Computed values

Task: estimate the DFT (r2SCAN) result for La6LuY2Ir (Cmcm).
Answer: maximum local magnetic moment 0.10 μB, saturation magnetic polarisation J<sub>s</sub> 0.03 T, absolute spin polarisation at the Fermi level 2 % and energy of the lowest non-ferromagnetic order relative to the ferromagnetic state 0.0 meV per magnetic atom

Task: estimate the r2SCAN+rVV10 result for the cesium chromium titanium chloride Cs<sub>2</sub>CrTiCl<sub>6</sub> (C2/m) (remark: the magnetic order is undecided).
Answer: maximum local magnetic moment 3.32 μB, saturation magnetic polarisation J<sub>s</sub> 0.00 T and energy of the lowest non-ferromagnetic order relative to the ferromagnetic state -116 meV per magnetic atom